Calculated properties

CuMnP2Zn [Pnma] was studied in r2SCAN+rVV10, where its magnetization M equals 0.82 μB/atom. HfZrCo4Si2 [P4/mmm] was studied in r²SCAN, where its magnetization M equals 0.50 μB/atom. Hf12Zr3CrC16 [Im-3m] was studied in r²SCAN, where its magnetization M equals 0.00 μB/atom. Within r²SCAN, BrF4K2RbTeZr [I4mm] is found to have a magnetization M of 0.00 μB/atom. Within r²SCAN, K2Nb3O11Ta [P1] is found to have a magnetization M of 0.00 μB/atom. Within r2SCAN+U, La2Co2O5 [Pnma] is found to have a magnetization M of 0.00 μB/atom. As2Ba5C [Pnma] was studied in r²SCAN, where its magnetization M equals 0.00 μB/atom. Ti5Co5Sn2C3 [I4/mmm] was studied in r²SCAN (remark: the magnetic order is undecided), where its magnetization M equals 0.00 μB/atom. Within r2SCAN+rVV10, CLu2MnN2O3 [P-6m2] is found to have a magnetization M of 0.00 μB/atom. AgSn2Bi3 [P4/mmm] was studied in r2SCAN+rVV10, where its magnetization M equals 0.00 μB/atom. AlBCo [Amm2] was studied in r²SCAN, where its magnetization M equals 0.00 μB/atom. Within r2SCAN+U, AgF2MoO4P [C2] is found to have a magnetization M of 0.00 μB/atom. Within r²SCAN, Ca2CuSe3 [P4/nmm] is found to have a magnetization M of 0.00 μB/atom. Within r²SCAN, AlLaO5Sr2 [Fmmm] is found to have a magnetization M of 0.00 μB/atom. Within r²SCAN, Co4Ir5Ni [P2/m] is found to have a magnetization M of 1.03 μB/atom. CrNTi3 [Pm-3m] was studied in r²SCAN, where its magnetization M equals 0.56 μB/atom. Within r²SCAN, L21 Fe2GaTi is found to have a magnetization M of 0.25 μB/atom. Within r²SCAN, GaN3SnSr2 [Pnma] is found to have a magnetization M of 0.00 μB/atom. CoO3V [P-1] was studied in r2SCAN+U, where its magnetization M equals 0.00 μB/atom. Within r²SCAN, Ge3K2LiRbSi [P2_12_12_1] is found to have a magnetization M of 0.00 μB/atom. Within r²SCAN, Ca13O18Zr6 [R-3] is found to have a magnetization M of 0.00 μB/atom. Within PBEsol, RhRu3 [P6_3/mmc] is found to have a magnetization M of 0.00 μB/atom. Within r²SCAN, C3Nb2O3Sc4 [P-3m1] is found to have a magnetization M of 0.00 μB/atom. Ir3MnO8 [Immm] was studied in r²SCAN (remark: the magnetic order is undecided), where its magnetization M equals 0.17 μB/atom.